First-principles data

Experiment gives YGe2 (Cc (tetragonal), I41/amd) a band gap of 0 eV (a metal, no gap). We ran HSE on YGe<sub>2</sub> in P6/mmm and found that its computed band gap is 0.00 eV.
When MnPtSe<sub>4</sub> in C2/m is calculated with rMGGAC, the computed band gap is 0.00 eV.
When CaRhSi in P4/nmm is calculated with HSE12, the computed band gap is 0.00 eV.
When Rb<sub>2</sub>SrCaP<sub>2</sub> in P-4m2 is calculated with GGA-PBEsol, the computed band gap is 1.29 eV.